Formula  Space group  Theory  Result
WCoPt  Imm2  r²SCAN  number of electrons in occupied 5d states per W atom 5.0; band center ε_5d − E$_F$ of occupied W states -3.27 eV; number of electrons in occupied 3d states per Co atom 7.8; band center ε_3d − E$_F$ of occupied Co states -2.09 eV; number of electrons in occupied 5d states per Pt atom 8.8; band center ε_5d − E$_F$ of occupied Pt states -4.53 eV
CGa$_2$Ru$_2$Y$_2$  C2/m  r²SCAN  yttrium electric field gradient (V$_{zz}$) -2.06 ×10²¹ V/m²; Y-site field-gradient asymmetry parameter 0.17; ruthenium electric field gradient (V$_{zz}$) -0.65 ×10²¹ V/m²; Ru-site field-gradient asymmetry parameter 0.53; Ru quadrupolar coupling magnitude 7.28 MHz; position of the highest-frequency peak in the ruthenium NQR spectrum 2.08 MHz
CdO$_4$Rb$_2$Zn$_2$  C2/m  r²SCAN  mean Bader atomic volume of rubidium 23.7 Å³; mean Bader atomic volume of cadmium 15.2 Å³; mean Bader atomic volume of zinc 10.7 Å³; mean Bader atomic volume of oxygen 15.1 Å³
CsI$_6$In$_3$Tl$_2$  C2/m  r2SCAN+rVV10  first-neighbor distance r(In–I) 3.16 Å; first-neighbor distance r(Tl–I) 3.29 Å; first-neighbor distance r(Cs–I) 3.71 Å
Mg2In4Ga  P1  r²SCAN  first-neighbor distance r(In–Ga) 3.03 Å; first-neighbor distance r(Mg–In) 3.05 Å; first-neighbor distance r(Mg–Ga) 3.08 Å
O$_9$P$_3$Ru  P$\bar{1}$  r²SCAN  electron effective mass perpendicular to the bc plane 25 m_e
H$_2$O$_5$Pa$_2$Rb$_3$  I4/mmm  HSE  theoretical band gap in one spin channel 5.36 eV
F$_6$Ga$_2$Si  Fm$\bar{3}$m  r²SCAN  electron band mass 0.62 m_e